DFT results

Ba3SrO8 [Immm] / SOGGA (remark: doubtful: it includes the strain energy of another functional's geometry) / ΔE_mix vs. I4/mmm BaO₂ and I4/mmm SrO₂: 10.66 meV atom⁻¹